Simulation summary

Ag2HgSI2 in Cmc2_1
functional: DFT (r2SCAN)
remark: doubtful: two programs disagree under PBEsol
harmonic mean of the directional hole effective masses: 1.921 m0

Ra2FeTaO6 in Fm-3m, Cl-for-O substitution, 1 in 24
functional: CAM-B3LYP
remark: not the ground state; doubtful
calculated largest energy gap near the Fermi level: 2.697 eV

Cu2GeS3 in Imm2, Cl-for-S substitution (next to 3 Cu and 1 Ge), 1 in 15
functional: DFT (PBEsol)
substitution energy E_sub: 0.4 eV

Ca6InO8 in Fm-3m, neutral O vacancy (5-fold site), 30-atom cell, from the pure elements
functional: hybrid DFT (HSE06)
remark: doubtful: it includes the strain energy of another functional's geometry
energy of formation: -0.7 eV